Calculated properties

compound	space group	case	method	band gap of the r2SCAN starting point for G0W0 [eV]
hafnium tungsten oxide (HfWO4)	I41/amd	start: r²SCAN	DFT (r2SCAN)	1.59